crystal, space group, case, theory, result
B6O, R-3m, at 6 GPa, DFT-PBEsol, lowest zone-centre optic mode frequency (negative when imaginary) 375.7 cm⁻¹; isotropic average of the lattice thermal conductivity tensor at room temperature 265.2 W/mK; 300 K lattice thermal conductivity (LTC) transverse to the c axis 291.2 W/mK; κL along the c axis at room temperature 213.2 W/mK; Tr(κL)/3 at room temperature with zero isotopic mass variance 305.1 W/mK
monoclinic Bi₄S₄I₃Cl, "Cm, #8", at the lattice parameters of Bi₄Se₄I₃Cl, SCAN0, calculated minimum direct band gap 3.182 eV
monoclinic Ca₂CN₂BrI, "Cm, #8", -, DFT-PBEsol, Debye temperature from elastic constants 218.6 K
rhombohedral Cd₂Zn₅STe₆, "R3m, #160", -, DFT-PBEsol, cell parameter a 4.299 Å; c 74.27 Å; ρ 5.654 g/cm3; average nearest-neighbor distance ⟨dNN⟩ 2.599 Å